Simulation summary

hexagonal Pb3S2Te (P6_3mc) by DFT-r2SCAN → energy of formation -0.5 eV per atom
tetragonal Ti5MoRh4 (P4/mmm) by PET-OMat-S (machine-learned potential) → energy of formation -0.7 eV per atom
tetragonal Ba2NbSnO6 (P4/mmm) by DFT-r2SCAN → energy of formation -2.8 eV per atom
EuMgBi2 (I4/mmm) by SevenNet-0 (machine-learned potential) → energy of formation -0.6 eV per atom
triclinic IAtCl2 (P-1) by PET-MAD-S 1.6+D3(BJ) (machine-learned potential) → energy of formation -0.4 eV per atom
tetragonal Sc5Co4Ga (P4/mmm) by DFT-r2SCAN (remark: doubtful: it includes the strain energy of another functional's geometry) → energy of formation -0.4 eV per atom
orthorhombic TaWV2Se8 (Imm2), ferromagnetic order by rVV10 → energy of formation -0.6 eV per atom
tetragonal AlPd6Te (P4/mmm) by r²SCAN+SOC → energy of formation -0.4 eV per atom
orthorhombic Pb2BiInS5 (Cmc2_1) by DFT-r2SCAN → energy of formation -0.6 eV per atom
Ba2MgAg3Sn4 (P-4m2) by DFT-PBEsol → energy of formation -0.5 eV per atom
tetragonal lithium phosphate (Li3PO4) (I-42m) by r²SCAN-L → energy of formation -2.5 eV per atom [observed: Li3PO4 (phase not stated): formation enthalpy = -2095.8 kJ/mol (298.15 K)]
tetragonal Ta6AlGa (P-4m2) by SevenNet-0 (machine-learned potential) → energy of formation -0.2 eV per atom